DFT results

According to r²SCAN+rVV10, the reaction GeH2(g) → GeH2* (addition to dangling bonds; the Ge atom bridges the two sites) at two neighbouring atoms of a step's edge (bare Si and bare Si) on otherwise H-terminated Si(001)-(2×1) with nonrebonded SB steps (4.73 nm² supercell) (remark: not checked against measurements; a structure isn't fully relaxed; one of the step's bonds has already formed) has an adsorption energy before reaction (negative if bound) of -2.12 eV.